DFT results

Q: What does SCAN give for Rb2PdH4 (P4_2/mnm, #136)?
A: The electron effective mass is 0.96 m_e.

Task: estimate the r²SCAN+SOC result for the (010) facet of Ca2PdAu (P2_1/m, #11) (film thickness 8.9 Å) (remark: doubtful: it includes the strain energy of another functional's geometry).
Answer: surface energy 0.89 J/m2

Q: What does LDA give for the (0001) facet of BaPb3 (R-3m, #166) (film thickness 14.2 Å) (remark: doubtful: it includes the strain energy of another functional's geometry)?
A: The surface energy is 0.48 J/m2.

Q: What does TASK give for the v_Ga[0] defect (site 4 of 6) in InGa6As7 (R3m, #160) (simulation box of 42 atoms) (remark: doubtful: the moment doesn't fit the electron count, so bands are partly filled on this k-mesh)?
A: The net spin moment of the cell is 1.482 μB and the largest spin moment on one atom is 0.167 μB.

Task: estimate the r2SCAN result for HfTi2SiO8 (P2, #3).
Answer: calculated widest gap near the Fermi level 2.947 eV and calculated gap between filled and empty levels 2.947 eV

Task: estimate the SOGGA11 result for Mg4BiSbP2O12 (Amm2, #38).
Answer: electron effective mass 1.10 m_e

Q: What does r²SCAN+rVV10 give for Sn substituting for Zr in 1T-ZrTe2 (P-3m1) (1 in 9)?
A: The density of states within about 0.4 eV of the Fermi level is 0.286 states/eV per atom.

Q: What does PBEsol give for the (110) surface of TiIrCuAl (F-43m) (10.7 Å film)?
A: The work function is 4.41 eV.

Task: estimate the r²SCAN+SOC result for the Lu_Sn defect (10-fold site) in Pt2Sn3 (P6_3/mmc, #194) (4.17% Lu doping).
Answer: density of states within about 0.4 eV of the Fermi level 0.308 states/eV per atom

Task: estimate the MACE-MPA-0 (machine-learned potential) result for NbFeSe2 (P2_1/c, #14) (remark: doubtful: it includes the strain energy of another functional's geometry).
Answer: formation energy -0.53 eV/atom

Task: estimate the PBEsol+D3(BJ) result for Mg5Zn7Ge6O24 (P1, #1).
Answer: electron effective mass 0.33 m_e

Task: estimate the r²SCAN+D3(BJ)-ATM result for the (100) facet of CdZn2STe2 (I-4m2, #119) (film thickness 4.2 Å).
Answer: surface energy 0.35 J/m2

Q: What does MS1 give for CrPd3Au (C2/c, #15) (remark: not the ground state)?
A: The magnetic moment is 0.71 μB/atom.

Task: estimate the MACE-MPA-0+D3(BJ) (machine-learned potential) result for ordered ZrNBr0.25Cl0.25I0.5 (Fmm2, #42).
Answer: formation energy -1.73 eV/atom

Task: estimate the HSE06 result for the Zn_Fe defect in ZrFeCo4 (F-43m, #216) (sublattice concentration 1/4).
Answer: density of states within about 0.4 eV of the Fermi level 0.410 states/eV per atom, spin polarisation near the Fermi level -23.09 %, net spin moment of the cell 34.7 μB and largest spin moment on one atom 3.417 μB

Q: What does r2SCAN give for Ag substituting for Zn (site 3 of 3) in Zn3Mo2O9 (P21/m) (1 in 6)?
A: The calculated widest gap near the Fermi level is 2.336 eV and the calculated gap between filled and empty levels is 0.948 eV.